DFT results

HSE run on La2CoCuC (space group P4/mmm), neutral V_Co, simulation box of 30 atoms finished: DOS near EF (about ±0.4 eV) = 0.493 states/eV per atom
PET-OMat-S (machine-learned potential) run on Sr3MnN3 (space group Cmcm), neutral N_i, pure-element reservoirs, 28-atom supercell finished: E_form = 0.16 eV
r²SCAN run on Mg16O4AsS11 (space group Cm) finished: highest spin moment of any atom = 0.470 μ_B
r²SCAN run on InB2P2As (space group P3m1) finished: lattice constant a = 3.549 angstrom, lattice parameter c = 9.096 angstrom, crystal density = 4.574 g/cm^3, mean distance to the closest neighbouring atom = 2.098 angstrom, min. internuclear distance = 1.942 angstrom
HSE run on ZrAuGa (11-20) surface (space group P6_3mc), 6.5 Å thick film finished: E_vac − EF = 4.57 eV
r²SCAN run on ReCr2O6 (101) surface (space group P4_2/mnm), 8.0 Å thick film finished: total magnetic moment per atom = 0.78 μB/atom
r²SCAN run on Ti2Si (space group P31m), neutral V_Si (site 2 of 2), simulation box of 27 atoms finished: average outward breathing displacement of the defect's nearest neighbours = -0.001 angstrom, maximum change in position of a host atom = 0.223 angstrom
MACE-MPA-0 (machine-learned potential) run on TlNO2 (thallium nitrite) (space group P3_121) finished: Voigt–Reuss–Hill shear modulus = 3.59 GPa, Young's modulus E in the Hill approximation = 10.21 GPa, elastic stiffness coefficient c11 = 26.92 GPa, elastic stiffness coefficient c12 = 17.53 GPa, elastic stiffness coefficient c13 = 17.78 GPa, elastic stiffness coefficient c33 = 39.06 GPa
GGA-PBEsol run on Rh2AgGa2 (space group P4/mbm), neutral V_Ga, pure-element reservoirs, 30-atom supercell finished: E_form = 2.77 eV
rev-vdW-DF2 run on Ni3Si4 (space group R-3m), Sn_Si (6-fold site), 1 in every 16 substituted (remark: doubtful: it includes the strain energy of another functional's geometry) finished: energy of substitution = 0.31 eV
MS1 run on Y2Pt4Al3Ge (space group P-4m2), neutral Ge_i, simulation box of 30 atoms finished: DOS near EF (about ±0.4 eV) = 0.450 states/eV per atom
GAM run on CoPt3Ni3 (11-20) surface (space group R3m), 5.3 Å thick film finished: total magnetic moment per atom = 0.77 μB/atom
HSE run on Ta3CN2 (space group P-6m2) finished: DOS near EF (about ±0.4 eV) = 0.293 states/eV per atom
HSE run on ordered W0.75Mo0.25C (100) surface (space group Imm2), 4.3 Å thick film finished: theoretical energy gap = 0.00 eV
r²SCAN run on Sc12TiIn3 (space group P4/mmm), neutral Sc_In (site 2 of 2), pure-element reservoirs, 32-atom supercell finished: E_form = 1.87 eV
HSE run on FeCo5Ni12 (space group Cmmm), neutral V_Co (site 2 of 3), simulation box of 36 atoms finished: DOS near EF (about ±0.4 eV) = 0.323 states/eV per atom, spin polarisation near the Fermi level = -39.16 %, total magnetic moment per cell = 41.57 μ_B, highest spin moment of any atom = 3.315 μ_B
MS-PBEl run on AgCuGa2Te2Se2 (space group C2) finished: formation energy from the elements = -0.32 eV atom⁻¹
HSE run on HfZr5Al6 (space group C2/m), middle impurity pair (remark: doubtful: it includes the strain energy of another functional's geometry) finished: pair interaction energy (negative = attractive) = -0.003 eV
optB86b-vdW run on In6PAs5 (space group R3), neutral As_In (site 4 of 4), simulation box of 48 atoms finished: total magnetic moment per cell = 0.003 μ_B, highest spin moment of any atom = 0.000 μ_B
HSE run on MgY3Zn4 (space group R-3m), In_Mg, 1 in every 4 substituted finished: DOS near EF (about ±0.4 eV) = 0.464 states/eV per atom
WC run on LaYSbBi (space group R3m) finished: DOS near EF (about ±0.4 eV) = 0.194 states/eV per atom
MVS run on ordered MoVS1.5Se2.5 (space group Pm), Nb_Mo (next to 4 S and 2 Se), 1 in every 4 substituted finished: spin polarisation near the Fermi level = -16.50 %, highest spin moment of any atom = 0.813 μ_B
TM run on K2PtCl6-type potassium hexahydridosilicate finished: theoretical max. energy gap near EF = 2.235 eV, theoretical gap between the highest occupied and lowest unoccupied levels = 2.235 eV
r²SCAN run on ZrCoGa (10-10) surface (space group P-62m), 13.9 Å thick film finished: mean distance to the closest neighbouring atom = 2.498 angstrom, vertical distance between the film's topmost and bottommost nuclei = 12.15 angstrom, min. internuclear distance = 2.387 angstrom
rVV10 run on ordered PtSe1.5Te0.5 (space group P1) finished: DOS near EF (about ±0.4 eV) = 0.341 states/eV per atom
TPSS run on ordered Mg0.5Zn0.5SnAs2 (space group I-4), S_As, 1 in every 16 substituted finished: theoretical max. energy gap near EF = 0.229 eV, theoretical gap between the highest occupied and lowest unoccupied levels = 0.000 eV
DFT-LDA run on NiAs-type AlP (space group P63/mmc), (11-20) surface, 8.9 Å film finished: specific surface energy = 1.22 J m-2
PET-OMat-S (machine-learned potential) run on Re3P4 (space group P-1), neutral V_P (next to 1 P and 4 Re), 35-atom supercell, Re-rich conditions finished: E_form = 2.27 eV
r²SCAN run on B11 TiAu (space group P4/nmm), Zn_Ti, 1 in every 16 substituted finished: energy of substitution = 1.12 eV
GGA-PBEsol run on Hf2FeN2 (space group I4/mmm) finished: total magnetic moment per atom = 0.04 μB/atom
HSE run on ordered Sn0.4375Si0.0625Ge0.5 (space group P1), neutral Si_Ge (site 1 of 8), pure-element reservoirs, 32-atom supercell (remark: doubtful: it includes the strain energy of another functional's geometry) finished: E_form = 0.22 eV
HSE run on Ti5Si3N (space group P63/mcm), neutral O interstitial, 36-atom cell finished: DOS near EF (about ±0.4 eV) = 0.335 states/eV per atom